Calculated properties

[r2SCAN on r2SCAN+rVV10 geometries] bare Ru(0001), Cl atom (in Cl3Ti; bonded to Ti, and to 2 Ru of the surface) of the adsorbed product of the step TiCl4 → TiCl3* + Cl*, coverage 0.99 per nm² (remark: the product may have lower forms): net Bader charge of the chlorine atom in the ground state = -0.60 e, net Bader charge of the core-ionized chlorine atom, core-hole charge included = -0.07 e, adsorbate's uptake of Bader electrons in response to core ionisation (overstates the charge transfer) = 0.61
[rev-vdW-DF2] Mo(NH3)F*-to-Mo(NH2)(HF)* conversion on Mo/N-terminated beta-Mo2N(001) (remark: this method puts whole depositions too far uphill): ΔE_r (each adsorbed species calculated separately) = 0.98 eV
[transition-state theory on ωB97M-V//PBE0-D3(BJ)] gas-phase reaction Ta(NtBu)(NEt2)3 + NH3 → Ta(NtBu)(NH2)(NEt2)2 + HNEt2 (remark: not checked against measurements; the barrier from the reactants' complex may be much higher): log10 of the reaction frequency per molecule (s⁻¹) in 100 Pa of co-reactant at 200 °C = -2.8, log10 of the reaction frequency per molecule (s⁻¹) in 100 Pa of co-reactant at 300 °C = -2.0, log10 of the reaction frequency per molecule (s⁻¹) in 100 Pa of co-reactant at 400 °C = -1.4
[B3LYP-D4/C-PCM with no outer waters] [SiF5(OH)]²⁻ dissolved in water, octahedral, singlet: O–H bond length for the most positively charged H = 0.965 Å, zero-point energy = 69.5 kJ mol⁻¹, co-ordination number of the silicon centre = 6
[ωB97M-V/C-PCM//B3LYP-D4] oxidative attack by H2O2 on the Si–H bond of SiH2F-H in water, 3 further explicit waters, etchant at 1 mol/L, multistep oxidation (remark: this method missed its lab check; no saddle was found, so a constrained structure stands in for it; in ωB97M-V/SMD it lies below a neighboring minimum, so is no barrier from that side): G_rel of the 1st TS (forming Si–O bond, 25 °C, zero at separated reactants) = 21.0 kJ mol⁻¹
[ωB97M(2)//PBE0-D3(BJ)] gas-phase reaction Zn(C2H5)Br → Zn(C2H5) + Br (remark: not checked against measurements): heat of reaction, ΔH, at 298 K = 402.3 kJ mol⁻¹
[LAK on r2SCAN geometries] amorphous InGaZnO4 of low density (5.24 g/cm³), In atom (bonded to 5 O; 2.74 Å from the defect) at interstitial H (charge -1; as a hydroxyl; nearest metals Ga at 2.5 Å, Ga at 2.7 Å, In at 2.7 Å, Ga at 3.3 Å and Zn at 3.3 Å) (remark: such values missed their lab check, which had only other elements; a learned potential made the glass; metals trap two of the electrons, and in HSE06 such forms are almost never as stable as charge +1; includes a lasting rearrangement of the glass): C_Q (e²qQ/h) of ¹¹⁵In = 182 MHz
[GGA-PBEsol] fluorite-type cobalt disilicide in Fm-3m, Co-vacancy-assisted migration of Co-site Zn, path: the lowest for long-range travel (remark: not checked against measurements): lowest principal value of the elastic dipole difference, saddle point minus orientation-averaged ground state (positive = expansive) = 4.1 eV, second-largest eigenvalue of the migration dipole tensor P_sad − ⟨P_gs⟩, ground state averaged over its orientations, positive sign for dilation = 7.2 eV, highest principal value of the activation elastic dipole tensor (saddle point minus orientation-averaged ground state, positive for expansion) = 11.2 eV
[r2SCAN+rVV10//rev-vdW-DF2] dissociation of adsorbed CNH2 into adsorbed CNH and H on the Co/Si-terminated CoSi(100) surface (remark: the same calculation in rev-vdW-DF2 missed its lab check; the slab's lower magnetic state isn't used): E_TS − E_IS, with the adsorbed reactant as initial state = 0.85 eV
[rev-vdW-DF2] (2×1)-reconstructed Si(001) with all other surface sites left bare, band of the Si-H stretch of SiH bonded to Ge and two Si (one mode per cell) at the reacting site before the step H* + Cl* → HCl(g) (at the two atoms of one dimer (Si-H and Ge-Cl)), 2.4 nm² cell: mean bond length ⟨r⟩ of the stretching bonds = 1.501 Å
[transition-state theory on r2SCAN+rVV10] hydroxylated monoclinic ZrO2(001), with 7.5 bridging OH per nm², reaction O-H* + O-Hf(NEtMe)3* → (O)2Hf(NEtMe)2* + HNEtMe (later ligand exchange; following O-H* + Hf(NEtMe)4 → O-Hf(NEtMe)3* + HNEtMe; the grafted Hf is bonded to two O and one OH of the surface), 1.07 nm² cell (remark: this method missed its lab check on barriers): log10 of the rate coefficient for crossing the barrier, in s⁻¹, at 100 °C = 8.3, log10 of the rate coefficient for crossing the barrier, in s⁻¹, at 200 °C = 9.3, log10 of the rate coefficient for crossing the barrier, in s⁻¹, at 300 °C = 9.9, log10 of the rate coefficient for crossing the barrier, in s⁻¹, at 400 °C = 10.3
[ωB97M-V//ωB97X-D3(BJ)] the gas-phase dissociation ZnMe2(NCMe)⁻ → ZnMe(NCMe)⁻ (as loosely held pieces) + CH3, NCMe: acetonitrile (remark: not checked against measurements; the ion is at best metastable; a dipole-bound anion wouldn't show in this basis): reaction energy for dissociation at 0 K = 1.94 eV
[ωB97M-V//ωB97X-D3(BJ)] gas-phase dissociative ionization e⁻ + MgH(vinyl) → MgH⁺ + C2H3 + 2 e⁻ (remark: not checked against measurements): thermodynamic threshold (T = 0 K) = 9.99 eV
[r2SCAN+rVV10] amorphous HfF4, ligand transfer F* + Hhfac → hfac* + HF, which hands hfac to a top Hf atom (originally bonded to 6 F), 1.39 nm² cell (remark: one site of one small amorphous model): ΔZPE of adsorption before reaction = 0.01 eV
[HSE06-D3//r2SCAN+rVV10] Hf(OMe)4 adsorbed on hydroxylated anatase TiO2(001), with 4.7 terminal OH per nm², coverage 0.78 per nm², intact (remark: not checked against measurements; the real surface's reconstruction is left out; counts from the monomer, though the vapour can be largely dimers): binding energy to the surface (negative if bound) = -2.53 eV
[GGA-PBEsol] tetragonal (P42/nmc) HfO2 with Sr on 6.25% of the cation sites and compensating vacancies on 3.12% of the O sites, stress-free, one quasi-random Hf30Sr2O62 cell (remark: not checked against measurements; the tetragonal cell is distorted, and is tetragonal only on average): mean high-frequency relative permittivity = 5.03